WC predicts that the (101) CuTa surface (P4/nmm) (10.4 Å slab) has a D(E) averaged from about 0.2 eV below to about 0.2 eV above EF of 0.801 states/eV per atom.

DFT-PBEsol predicts that the (001) HfNTi surface (C2/m) (4.8 Å slab) (remark: doubtful: the average over energy may be far from the value at the Fermi level itself, and can even change the other way) has a D(E) averaged from about 0.2 eV below to about 0.2 eV above EF of 0.939 states/eV per atom.

DFT-PBEsol predicts that RuCo2Ni2Al5 (Amm2) has a D(E) averaged from about 0.2 eV below to about 0.2 eV above EF of 0.519 states/eV per atom, a spin polarization near the Fermi level of 5.42 % and a highest spin magnetic moment among all atomic sites of 0.259 μB.

DFT (LDA) gives As₂TiZr (P-3m1) a D(E) averaged from about 0.2 eV below to about 0.2 eV above EF of 0.376 states/eV per atom.